According to HSE06 hybrid DFT, the (Ga_As + H_i) complex in zinc-blende gallium monoarsenide [F-43m, No. 216] (charge 0, spin 1/2, about Cs symmetry, nucleus: Ga with 1 H at 1.69 Å and 3 Ga at 2.37 to 2.57 Å, part of the defect and with the most spin) has an atomic spin population (Voronoi partitioning) of 0.221 electrons, a s-orbital spin population in the atom's PAW sphere of 0.001 electrons, an atomic p spin population ρp (PAW sphere) of 0.200 electrons and a Nd↑ − Nd↓ in the atom's PAW sphere of 0.011 electrons. According to r2SCAN+rVV10, the reaction GeH4(g) + H* → GeH3* + H2(g) (exchange with a surface group; the molecule's Ge atom gives one of its own H atoms to the leaving group, and takes the surface's) at a surface N atom on AlN(000-1) under H coverage (3/4-monolayer H on the top-layer atoms, 1.00 nm² in-plane cell) has a zero-point correction to the activation barrier (from an intermediate) of -0.14 eV, a zero-point vibrational energy (ZPVE) correction to the transition state energy with respect to the isolated reactants of -0.21 eV, a zero-point vibrational energy (ZPVE) correction to the adsorption energy prior to reaction of 0.03 eV and a ZPE correction to the reaction energy from separated reactants to separated products of -0.18 eV.